Simulation summary

* AlSiO3(OH) (P21/c, no. 14): DFT-r2SCAN energy above the ground-state hull 63 meV atom⁻¹, energy of cohesion 5.80 eV atom⁻¹, mass density 3.70 g/cm^3 [experiment: density = 3.84 g/cm³ (phase Egg)]
* AuSnGeTe3 (P21/m), 119Sn Mössbauer spectrum: r²SCAN+rVV10 Sn Mössbauer isomer shift with respect to CaSnO3 or SnO2 3.16 mm/s, Sn Mössbauer ΔE_Q 0.49 mm/s, tin electric field gradient (V_zz) -5.83 ×10²¹ V/m², η_Q(Sn) 0.24